Simulation summary

CsTi3InSn4 [P6/mmm]
functional: r²SCAN+rVV10
remark: the magnetic order is undecided
net magnetization: 0.00 μ_B/atom